Calculated properties

VCoSi [Pnma, orthorhombic] | r²SCAN | density of states N(E) averaged over approximately E_F ± 0.4 eV 0.618 states/eV per atom
NbW2MoSe8 [P-6m2, hexagonal], Br_{Se} defect (site 3 of 4), 1 in 24 | GFN1-xTB (tight binding) | density of states N(E) averaged over approximately E_F ± 0.4 eV 0.328 states/eV per atom
rock-salt TiN [Fm-3m] | AM05 | density of states N(E) averaged over approximately E_F ± 0.4 eV 0.396 states/eV per atom
wilkmanite (trinickel tetraselenide), S_{Se} defect (5-fold site), 6.25% S | GGA-PBEsol | density of states N(E) averaged over approximately E_F ± 0.4 eV 0.604 states/eV per atom
Mg5Al3 [C2], Cd substituting for Mg (site 3 of 3), 10% Cd | DFT-LDA (remark: doubtful: the k-mesh, or the interpolation on it, may be too coarse) | density of states N(E) averaged over approximately E_F ± 0.4 eV 0.382 states/eV per atom
Pt6Ge2Si [P31m], neutral Si-on-Pt antisite (11-fold site), 27-atom cell | vdW-DF-cx | density of states N(E) averaged over approximately E_F ± 0.4 eV 0.232 states/eV per atom
Ti2NbN3 [P-3m1], O substituting for N (next to 6 Ti), 1 in 12 | GGA-PBE | density of states N(E) averaged over approximately E_F ± 0.4 eV 0.444 states/eV per atom
InAlB2P4 [R3m], neutral P vacancy (next to 1 Al and 3 B), 32-atom cell | r²SCAN | density of states N(E) averaged over approximately E_F ± 0.4 eV 0.126 states/eV per atom
Cu3Sn [P63/mmc, hexagonal], Co_{Cu} defect, 16.7% Co | r²SCAN (remark: doubtful: the cell isn't fully relaxed) | density of states N(E) averaged over approximately E_F ± 0.4 eV 0.385 states/eV per atom | spin polarization near E_F -26.25 % | total spin moment per cell 1.653 μ_B | largest local spin magnetic moment μ_spin 1.618 μ_B
B9GeAl2Sb12 [Cm, monoclinic], far pair | GGA-PBEsol | density of states N(E) averaged over approximately E_F ± 0.4 eV 0.170 states/eV per atom | pair interaction energy E_int (negative values indicate attraction) -0.225 eV
TaWSi2C4 [P3m1, trigonal], B_{C} defect (next to 3 Si and 1 Ta), 1 in 16 | r²SCAN | density of states N(E) averaged over approximately E_F ± 0.4 eV 0.327 states/eV per atom
ZrAl3-type Pd3Tl, Pb_{Tl} defect, 25% Pb | GGA-PBEsol | density of states N(E) averaged over approximately E_F ± 0.4 eV 0.429 states/eV per atom
Ni3Fe4Pd2Co3 [P321, trigonal] | WC | density of states N(E) averaged over approximately E_F ± 0.4 eV 1.035 states/eV per atom | spin polarization near E_F -63.30 % | largest local spin magnetic moment μ_spin 2.772 μ_B
Pt3PdSi2 [C222] | DFT-LDA | density of states N(E) averaged over approximately E_F ± 0.4 eV 0.309 states/eV per atom
TaWMoN3 [P3m1, trigonal], Mo_{W} (q = 0) defect, 24-atom cell | revTPSS | density of states N(E) averaged over approximately E_F ± 0.4 eV 0.463 states/eV per atom
Ta3VW2N6 [Pmm2, orthorhombic] | DFT-LDA | density of states N(E) averaged over approximately E_F ± 0.4 eV 0.351 states/eV per atom
Zr2S3Se [P3m1], neutral S vacancy (site 1 of 3), 24-atom cell | GFN1-xTB (tight binding) (remark: doubtful: it relaxed to a cell whose proportions differ from the given one's by over 8%) | density of states N(E) averaged over approximately E_F ± 0.4 eV 0.609 states/eV per atom
YBa2Cu3O7 [Pmmm, orthorhombic], Cl_{O} defect (site 3 of 4), 14.3% Cl | GGA-PBEsol (remark: doubtful) | density of states N(E) averaged over approximately E_F ± 0.4 eV 0.406 states/eV per atom
Zr3Ti4N7 [C2/m, monoclinic] | GGA-PBEsol | density of states N(E) averaged over approximately E_F ± 0.4 eV 0.406 states/eV per atom
bcc palladium | WC | density of states N(E) averaged over approximately E_F ± 0.4 eV 1.294 states/eV per atom
NbS2, sheet | GGA-PBE (remark: doubtful) | density of states N(E) averaged over approximately E_F ± 0.4 eV 0.676 states/eV per atom
SnSi2Ge3 [P3m1, trigonal], Ga_{Si} defect (site 2 of 2), 1 in 8 | vdW-DF2 | density of states N(E) averaged over approximately E_F ± 0.4 eV 0.119 states/eV per atom
NdRh2Si2 [I4/mmm, tetragonal] | GGA-PBEsol | density of states N(E) averaged over approximately E_F ± 0.4 eV 0.461 states/eV per atom
ZrNi2 [Fd-3m, cubic], Sc_{Zr} defect, 25% Sc | DFT-LDA | density of states N(E) averaged over approximately E_F ± 0.4 eV 0.910 states/eV per atom